First-principles data

Calculations on the aqueous cleavage of the Si-O bond of Si(OH)3-OB(OH)3⁻ (a cluster model of borosilicate glass) by F⁻ (3 further explicit waters, etchant at 1 mol/L, associative path) with r2SCAN-D4/SMD//B3LYP-D4 (remark: this method missed its lab check; continuum solvation is poor at so high a charge) yield a Gibbs free energy barrier at 25 °C (largest rise from the reactants or any preceding minimum) of 69.1 kJ/mol and a log10 of the pseudo-first-order Eyring rate constant per bond in s⁻¹ at 25 °C and 1 mol/L etchant of 0.7.

Calculations on F⁻-induced Y–O bond scission in the Y<sub>2</sub>O<sub>3</sub> model cluster YF<sub>2</sub>(H<sub>2</sub>O)-OY(OH)<sub>2</sub>(H<sub>2</sub>O) in water (3 further explicit waters, etchant at 1 mol/L, a path on which the metal first binds the new group) with PBE0-D3(BJ)/SMD//B3LYP-D4 (remark: this method missed its lab check; the metal has fewer neighbors than in many solids, so may react far more easily than its film; the metal may hold too few waters; ωB97M-V's barriers on metals are below measured ones; forms with a further bridge, which can be much lower, were left out) yield a Gibbs free energy barrier at 25 °C (largest rise from the reactants or any preceding minimum) of 38.7 kJ/mol and a log10 of the pseudo-first-order Eyring rate constant per bond in s⁻¹ at 25 °C and 1 mol/L etchant of 6.0.

With PBE0-D3(BJ)/SMD//B3LYP-D4, we obtain for NH<sub>3</sub> attack on a Ti(OH)<sub>3</sub>-OTi(OH)<sub>3</sub> cluster representing TiO<sub>2</sub> with Ti–O bond rupture in aqueous medium (3 further explicit waters, etchant at 1 mol/L, a path on which the metal first binds the new group) (remark: this method missed its lab check; the metal has fewer neighbors than in many solids, so may react far more easily than its film; the metal may hold too few waters; ωB97M-V's barriers on metals are below measured ones; forms with a further bridge, which can be much lower, were left out) a Gibbs free energy barrier at 25 °C (largest rise from the reactants or any preceding minimum) of 67.7 kJ/mol and a log10 of the pseudo-first-order Eyring rate constant per bond in s⁻¹ at 25 °C and 1 mol/L etchant of 0.9.

With r2SCAN-D4/SMD//B3LYP-D4, we obtain for the aqueous cleavage of the Ge-O bond of Ge(OH)3-OGeH3 (a cluster model of GeO2) by F⁻ (3 further explicit waters, etchant at 1 mol/L, an alternative to the lowest path found, associative path) (remark: this method missed its lab check) a Gibbs free energy barrier at 25 °C (largest rise from the reactants or any preceding minimum) of 56.9 kJ/mol.

With ωB97M-V/C-PCM//B3LYP-D4, we obtain for the aqueous cleavage of the Sn-O bond of Sn(CH3)(OH)2-OSn(OH)2CH3 (a cluster model of a tin-oxo resist) by two HF (3 further explicit waters, etchant at 1 mol/L, its parts already together, a path on which the metal first binds the new group) (remark: this method missed its lab check; the metal has fewer neighbors than in many solids, so may react far more easily than its film; the metal may hold too few waters; ωB97M-V's barriers on metals are below measured ones; forms with a further bridge, which can be much lower, were left out) a Gibbs free energy barrier at 25 °C (largest rise from the reactants or any preceding minimum) of 46.0 kJ/mol and a log10 of the per-bond transition state theory rate in s⁻¹ at 25 °C with 1 M preformed etchant complex of 4.7.

Calculations on the aqueous cleavage of the Si-O bond of Si(NH2)(OH)2-OSiH3 (a cluster model of silicon oxynitride) by OH⁻ (3 further explicit waters, etchant at 1 mol/L, associative path) with ωB97M-V/SMD//B3LYP-D4 (remark: this method missed its lab check) yield a Gibbs free energy barrier at 25 °C (largest rise from the reactants or any preceding minimum) of 43.7 kJ/mol, a log10 of the pseudo-first-order Eyring rate constant per bond in s⁻¹ at 25 °C and 1 mol/L etchant of 5.1 and a decimal logarithm of the second-order Eyring rate coefficient per bond in dm³ mol⁻¹ s⁻¹ at 25 °C and infinite dilution of 6.1.

With ωB97M-V/SMD//B3LYP-D4, we obtain for the oxidation of the Si-H bond in the SiGe cluster model Si(GeH<sub>3</sub>)F<sub>2</sub>-H by aqueous peracetic acid (3 further explicit waters, etchant at 1 mol/L, multistep oxidation) (remark: this method missed its lab check) a Gibbs free energy barrier at 25 °C (largest rise from the reactants or any preceding minimum) of 75.5 kJ/mol, a log10 of the pseudo-first-order Eyring rate constant per bond in s⁻¹ at 25 °C and 1 mol/L etchant of -0.4 and a decimal logarithm of the second-order Eyring rate coefficient per bond in dm³ mol⁻¹ s⁻¹ at 25 °C and infinite dilution of -0.4.

With ωB97M-V/SMD//B3LYP-D4, we obtain for the H<sub>3</sub>PO<sub>4</sub>-assisted hydrolysis of the Si–N bond of Si(NH<sub>2</sub>)<sub>2</sub>-NH in the Si(NH<sub>2</sub>)<sub>2</sub>NH(SiH<sub>2</sub>NH)<sub>2</sub> ring (a silicon nitride cluster model) in aqueous solution (3 further explicit waters, etchant at 1 mol/L, an alternative to the lowest path found, associative path) (remark: this method missed its lab check; ωB97M-V's Si-N barriers are far below those from measured etch rates) a Gibbs free energy barrier at 25 °C (largest rise from the reactants or any preceding minimum) of 68.1 kJ/mol.

Calculations on the cleavage of the Si–Si bond in the Si cluster model SiH(SiH<sub>3</sub>)(OH)-SiH<sub>3</sub> by HF in water (3 further explicit waters, etchant at 1 mol/L, associative path) with LC-ωPBE-D3(BJ)/SMD//B3LYP-D4 (remark: this method missed its lab check) yield a Gibbs free energy barrier at 25 °C (largest rise from the reactants or any preceding minimum) of 102.6 kJ/mol and a log10 of the pseudo-first-order Eyring rate constant per bond in s⁻¹ at 25 °C and 1 mol/L etchant of -5.2.

Calculations on aqueous-phase oxidative attack of HOCl on the Ge–Ge bond of a GeH<sub>2</sub>(GeH<sub>3</sub>)-GeH<sub>3</sub> cluster representing germanium (3 further explicit waters, etchant at 1 mol/L, one-step oxidation) with ωB97M-V/C-PCM//B3LYP-D4 (remark: this method missed its lab check; B3LYP-D4 and ωB97M-V disagree, so the saddle may be misplaced; ωB97M-V's barriers for Ge and SiGe are far above those from measured etch rates) yield a Gibbs free energy barrier at 25 °C (largest rise from the reactants or any preceding minimum) of 155.2 kJ/mol and a log10 of the pseudo-first-order Eyring rate constant per bond in s⁻¹ at 25 °C and 1 mol/L etchant of -14.4.

Calculations on the aqueous cleavage of the Si-Si bond of Si(OH)3-SiH3 (a cluster model of silicon) by HF2⁻ with NH4⁺ (3 further explicit waters, etchant at 1 mol/L, its parts already together, an alternative to the lowest path found, associative path) with PBE0-D3(BJ)/SMD//B3LYP-D4 (remark: this method missed its lab check) yield a Gibbs free energy barrier at 25 °C (largest rise from the reactants or any preceding minimum) of 87.8 kJ/mol.

With ωB97M-V/SMD//B3LYP-D4, we obtain for the wet-etch step in which aqueous HF and H<sub>3</sub>O⁺ together break the Si-O bond of the SiGe oxide model Si(OH)<sub>3</sub>-OGe(OH)<sub>3</sub> (3 further explicit waters, etchant at 1 mol/L, its parts already together, associative path) (remark: this method missed its lab check) a Gibbs free energy barrier at 25 °C (largest rise from the reactants or any preceding minimum) of 56.8 kJ/mol and a log10 of the per-bond transition state theory rate in s⁻¹ at 25 °C with 1 M preformed etchant complex of 2.8.